Computed values

[r2SCAN] hexagonal Nb5Ge3B (No. 193): density ρ = 8.32 g/cc, energy relative to competing phases = -10 meV atom⁻¹, crystal binding energy relative to isolated atoms = 6.17 eV per atom, density of states at the Fermi level = 0.49 per eV per atom
[r2SCAN] monoclinic CeLiO2 (No. 14): modulus of elasticity in shear = 54 GPa, modulus of elasticity in tension = 140 GPa
[HSE06] monoclinic TaLaN3 (No. 14): calculated VBM–CBM gap = 1.43 eV
[r2SCAN] Fe8Ga (R-3): modulus of elasticity in shear = 77 GPa, modulus of elasticity in tension = 199 GPa
[TASK] TiGeO4 (Cmmm): calculated VBM–CBM gap = 2.16 eV
[r2SCAN] hexagonal Ni6NbZr (No. 187): magnetization M = 0.00 μB/atom
[r2SCAN] monoclinic Ba5Sb2O2 (No. 12): energy of the next band above the CBM at the same k-point, relative to the CBM = 0.39 eV, minimum energy spacing between the highest and second-highest valence bands near the band edge = 0.13 eV, lowest hole effective mass in any crystal direction = 0.91 m_e, effective hole mass mh* along the direction of largest mass = 6.72 m_e, splitting between the spin-up and spin-down valence band maxima = 0.00 eV, energy separation between the highest and second-highest valence bands at the VBM k-point = 0.39 eV
[r2SCAN] hexagonal Al2AuAgO4 (No. 187): r2SCAN electronic dielectric constant = 6.47